Q: What does rev-vdW-DF2 give for CuSn2 (space group Cmmm) (same cell size and shape as CuIn2)?
A: The density of electronic states g(E) within roughly 0.2 eV on either side of the Fermi level is 0.391 states/eV per atom.

Task: estimate the PBE+D3(BJ) result for Ca2AlSb (space group Amm2).
Answer: density of electronic states g(E) within roughly 0.2 eV on either side of the Fermi level 0.694 states/eV per atom and mean Fermi speed 3.259 10⁵ m/s

Task: estimate the r2SCAN result for GaAsP2Se6 (space group P21) (+2% biaxial strain in the (100) plane, other dimensions held).
Answer: theoretical bandgap 0.7 eV

Task: estimate the PBE+U result for a sheet of TiNI.
Answer: electron affinity χ 5.0 eV

Q: What does PBEsol give for Mg3ZnSe4 (space group C2/m) (remark: doubtful)?
A: The direction-averaged optical dielectric constant is 7.912 and the directionally averaged long-wavelength refractive index is 2.813.

Q: What does SevenNet-0 (machine-learned potential) give for Ca6TiO8 (space group Fm-3m)?
A: The bulk modulus B is 102 GPa.

Task: estimate the PBEsol result for MnHgS2 (space group P3m1) (remark: not the ground state).
Answer: mass density 5.728 g/cm³, mean nearest-neighbour distance 2.417 Å, unit-cell parameter a 4.041 Å, lattice constant c 6.554 Å and mean distance between the manganese site and the 4 closest atoms 2.408 Å

Q: What does PBEsol give for AuInCr4Se8 (space group F-43m)?
A: The heat of formation is -0.4 eV per atom.

Q: What does PBEsol give for KNa2AgO2 (space group I4mm)?
A: The bulk modulus B is 40 GPa.

Task: estimate the PBE result for Pd6GeSi5 (space group P4mm) (remark: doubtful: it includes the strain energy of another functional's geometry).
Answer: heat of formation -0.5 eV per atom

Task: estimate the PBEsol result for CuAu-ordered InGaSb2 (ε_[110] = +2%, uniaxial).
Answer: average transverse strain -0.666 %

Q: What does PBE give for VPtSSe3 (space group Pm)?
A: The net spin moment is 0.2 μB/atom.